Simulation summary

Crystal, Case, Method, Remark, "Infrared intensity (per cell, field normal to the surface) [km/mol]"
Si(100)-(2×1) with the dangling bond of each dimer atom saturated by H, "band of the C-C stretch of CH3 bonded to C (mixed with the N-C stretch of CH3 bonded to N; N-C stretch of CH2 bonded to C and N; the 2nd highest in wavenumber of 3 such; one mode per cell) at the reacting site after the step Si-H* + Hf(NEtMe)4 → Si-Hf(NEtMe)3* + HNEtMe, 1.2 nm² supercell", r2SCAN+rVV10, not checked against measurements; the product may have lower forms, 0.4
amorphous SiO₂ slab bearing 4.1 OH per square nanometer of surface, "band of the bend of OH bonded to Si (mixed with the Si-O stretch of OH bonded to Si; motion of the slab's own bonds; the 2nd highest in wavenumber of 3 such; one mode per cell) at the reacting site before the step O-H* + O-Si(nPr)Cl2* → (O)2Si(nPr)Cl* + HCl (earlier: Si(nPr)Cl3 binds at O-H and loses Cl as HCl), 1.5 nm² supercell", PBEsol, "not checked against measurements; one small patch, and a learned potential made the glass", 120
β-Si₃N₄(0001) covered with NH₂ (6.0 nm⁻²) and NH (6.0 nm⁻²), "band of the antisymmetric Si-N stretch of NH bonded to two Si (the higher in wavenumber of 2 such; one mode per cell) at the reacting site after the step N-H* + Si(nPr)Cl3 → N-Si(nPr)Cl2* + HCl, 1.5 nm² supercell", r2SCAN+rVV10, not checked against measurements; the product may have lower forms, 120